Computed values

1. SrSn$_{2}$TeS$_{2}$ [C2, monoclinic]: r2SCAN meta-GGA maximum zone-centre vibrational frequency of the computational cell 212.7 cm^-1
2. scheelite-type ScVO$_{4}$ [I4$_{1}$/a, tetragonal]: PET-OMat-S (machine-learned potential) maximum zone-centre vibrational frequency of the computational cell 792.6 cm^-1